DFT results

Within HSE06+D3(BJ), an atomically thin sheet of InSb₂Se in R3m, rhombohedral (2 layers) is found to have a N(E) within ~0.2 eV of E_F of 0.328 states/eV per atom.
A neutral Au vacancy defect (v_Au) in Ni₂AuGa in P4/mmm, tetragonal (32-atom cell) was studied in PBEsol, where its N(E) within ~0.4 eV of E_F equals 0.777 states/eV per atom.
Within SG4, the (10-10) facet of LaPt₂PdSi₂ in P-3m1, trigonal (10.9 Å film) is found to have a N(E) within ~0.2 eV of E_F of 0.468 states/eV per atom.
Pb₂Hf₅ZrO₁₄ in Pm, monoclinic was studied in MGGAC, where its computed electronic band gap equals 3.61 eV.
The (10-10) facet of Sr₆PtBi₂ in P-62m, hexagonal (22.9 Å film) was studied in r²SCAN, where its N(E) within ~0.2 eV of E_F equals 0.636 states/eV per atom.
Ir4Pt5 in I4/mmm was studied in MS0, where its N(E) within ~0.4 eV of E_F equals 1.353 states/eV per atom.
A neutral Ni-on-Bi antisite defect (Ni_Bi) in Ni₂In₂Bi in P3m1, trigonal (30-atom cell) was studied in HSE06, where its N(E) within ~0.4 eV of E_F equals 0.363 states/eV per atom.
LaYInGa in F-43m, cubic was studied in r²SCAN+SOC, where its atomic volume equals 26.8 Å³ per atom.
An atomically thin sheet of Mg₂CoBr₆ in P-31m, trigonal (1 layer) was studied in BEEF-vdW, where its largest single-site spin moment (m_max) equals 2.469 μ_B.
Within r²SCAN+D3(BJ), the (11-20) surface of K2CuIrH6 in P-3m1 (8.4 Å film) is found to have an EA of 2.00 eV.
A Nb-for-Ta substitution (Nb_Ta) in Ta₂W₃C₅ in P-6m2, hexagonal (25% Nb) was studied in LDA (VWN), where its N(E) within ~0.4 eV of E_F equals 0.424 states/eV per atom.
A S-for-As substitution (S_As) (site 2 of 2) in TaNb₃As₂P₂ in C2, monoclinic (1 in 8) was studied in r²SCAN, where its N(E) within ~0.4 eV of E_F equals 0.258 states/eV per atom.
Within PBEsol, the (010) facet of W₄Mo₄Cr in Fmmm, orthorhombic (18.7 Å film) is found to have a N(E) within ~0.2 eV of E_F of 0.687 states/eV per atom.
A neutral W vacancy defect (v_W) (next to 3 Ti and 11 W) in TiW₆ in R-3m, rhombohedral (28-atom cell) was studied in vdW-DF3-opt2, where its N(E) within ~0.4 eV of E_F equals 0.636 states/eV per atom.
CaMgCu in Pbcm, orthorhombic was studied in PBEsol, where its N(E) within ~0.4 eV of E_F equals 0.514 states/eV per atom.
The (010) facet of FrRbCu₂Te₂ in Cm, monoclinic (8.7 Å film) was studied in r²SCAN, where its surface energy σ equals 0.37 J/m2.